monoclinic (P21/c) Hf0.75Zr0.25O2 with Gd on 12.5% of the cation sites and compensating vacancies on 3.12% of the O sites, stress-free, one quasi-random Hf21Zr7Gd4O62 cell
functional: r2SCAN+rVV10
effective number of nearest neighbors of Gd: 6.7
mean bond length around Gd: 2.308 Å
effective number of nearest neighbors of Hf: 6.6
mean bond length around Hf: 2.124 Å
effective number of nearest neighbors of Zr: 6.4
mean bond length around Zr: 2.129 Å